Computed values

Formula; Symmetry; System; Method; Remark; Result
MoCo2B4; Immm, orthorhombic; monocrystalline with (111) top facet, current flow in the plane of that facet and normal to [1-10], zero surface specularity; r²SCAN + a Boltzmann size-effect model; "not checked against measurements; its bulk resistivity comes from a calculation that missed its lab check"; "electrical resistivity at T = 295 K for a square cross-section interconnect line with 5 nm width 64.5 μΩ-cm; electrical resistivity at T = 295 K for a square cross-section interconnect line with 10 nm width 40.0 μΩ-cm; electrical resistivity at T = 295 K for a square cross-section interconnect line with 20 nm width 27.3 μΩ-cm"
2H-WSe2; P63/mmc, hexagonal; Cl replacing Se, 2H polytype, at the measured lattice, charge +1, C3v symmetry, local vibrational mode: the only one; RPBE; may lie within the host's longitudinal optical band; wave number within the harmonic approximation 308 cm^-1
amorphous 2:1:3 indium-gallium-zinc oxide; -; "O atom (bonded to 1 In and 3 Zn; 2.91 Å from the defect) at an O vacancy holding one H (charge +1; as H on metal; the missing O was bonded to 1 In, 1 Ga and 2 Zn; nearest metals Zn at 1.8 Å, Zn at 1.9 Å, In at 2.2 Å, Ga at 2.3 Å and Zn at 3.4 Å)"; HSE06 on r²SCAN geometries; "such values missed their lab check; a learned potential made the glass"; ¹⁷O quadrupole coupling C_Q (eQV_zz/h) 3.24 MHz
gas-phase adduct of Al(NH2)2Cl with NH3 preceding protonolysis to Al(NH2)3 and HCl; -; spin multiplicity 1; ωB97X-D3(BJ); -; "length of the Al–Cl bond that is cleaved in the reaction 2.15 Å; bond order (Mayer) of the Al–Cl bond broken on going from reactants to products 1.05; length of the H–N bond that is cleaved in the reaction 1.02 Å; bond order (Mayer) of the H–N bond broken on going from reactants to products 0.96; Al–N distance (bond formed in the reaction) 2.03 Å; aluminum-nitrogen bond order from Mayer analysis for the bond that the reaction forms 0.55"